First-principles data

Calculations on Tl2Ni2TeO6 (C2/m) with r²SCAN+U yield an energy above hull of 15 meV/atom, a density of 7.84 g/cm³ and a formation energy with spin-orbit coupling of -1.105 eV/atom.
Calculations on ZnCrTiS4 (Imma) with DFT-r2SCAN yield a nearest neighbours (Zn–S) of 2.31 Å, a nearest neighbours (Cr–S) of 2.43 Å and a nearest neighbours (Ti–S) of 2.47 Å.
Calculations on Ti5Co4Pd (P4/mmm) with DFT-r2SCAN yield a shear modulus of 63.8 GPa, a Young's modulus of 169 GPa, a Poisson ratio of 0.32, a density of 6.99 g/cm³, a hydrostatic bulk modulus of 156 GPa and a universal anisotropy index of 0.54.
Calculations on C15H13Cl3N4O3S (P-1) with r²SCAN+rVV10 yield a mean Bader charge (C) of 0.50 e, a mean Bader charge (H) of 0.14 e, a mean Bader charge (O) of -1.19 e, a mean Bader charge (N) of -1.30 e, a mean Bader charge (S) of 0.16 e and a mean Bader charge (Cl) of -0.24 e.
Calculations on LaPdPtAl (P-6m2) with DFT-r2SCAN yield a mean Bader charge (La) of 1.59 e, a mean Bader charge (Pd) of -1.20 e, a mean Bader charge (Pt) of -2.05 e and a mean Bader charge (Al) of 1.65 e.
With r²SCAN+rVV10, we obtain for La3SiTe2 (Fddd) a states at the Fermi level per eV per atom of its element (La 5d) of 0.57, a states at the Fermi level per eV per atom of its element (La 4f) of 0.075, a states at the Fermi level per eV per atom of its element (Si 3p) of 0.10, a states at the Fermi level per eV per atom of its element (Te 5s) of 0.002 and a states at the Fermi level per eV per atom of its element (Te 5p) of 0.059.
Calculations on CsGdZnTe3 (Cmcm) with r²SCAN+rVV10 yield a mean Bader basin volume (Cs) of 39.1 Å³, a mean Bader basin volume (Gd) of 18.5 Å³, a mean Bader basin volume (Zn) of 16.6 Å³ and a mean Bader basin volume (Te) of 47.3 Å³.
Calculations on Nb6MoNi (I4/mmm) with DFT-r2SCAN yield a unscreened plasma energy of free electrons of 4.79 eV, a least unscreened plasma energy over polarisations of 3.96 eV, a lowest plasmon of 11.82 eV, a plasmonic quality −ε1/ε2 at 633 nm of 0.40, a sunlight absorbed by an opaque piece of 30 % and a daylight through a 10 nm film of 15 %.
With DFT-r2SCAN, we obtain for MgIr5Ga4 (P4/mmm) a bulk modulus of 222 GPa.
Calculations on Pd8Cu (I4/mmm) with DFT-r2SCAN yield a mean Bader basin volume (Pd) of 15.0 Å³ and a mean Bader basin volume (Cu) of 11.1 Å³.
With DFT-r2SCAN, we obtain for Y2CuAu3Si4 (P-4m2) a mean Bader basin volume (Y) of 15.4 Å³, a mean Bader basin volume (Cu) of 13.8 Å³, a mean Bader basin volume (Au) of 24.1 Å³ and a mean Bader basin volume (Si) of 15.5 Å³.
With DFT-r2SCAN, we obtain for Sc2CrB6 (Pbam) a plasma frequency of 1.80 eV, a rms Fermi velocity of 2.47 ×10⁵ m/s, a resistivity times mean free path of 40.5 ×10⁻¹⁶ Ω m², a lowest plasma frequency of 0.98 eV, a highest plasma frequency of 2.72 eV and a resistivity times mean free path along best axis of 18.6 ×10⁻¹⁶ Ω m².